Calculated properties

r²SCAN ΔSCF on r²SCAN+rVV10 geometries gives a Si atom (bonded to N and 3 C) of intact adsorbed SiMe3(NMe2) on (0001) face of ruthenium with 25% of its hcp hollows filled by oxygen in a 2×2 superstructure (adsorbed at a surface density of 0.99 × 10¹⁴ per cm²) (remark: not checked against measurements) an initial-state part of the Si 2p3/2 shift (relative to Si bonded to N and 3 C in gaseous SiMe3(NMe2), after adding the adsorbate-free surface's work function) of 1.71 eV.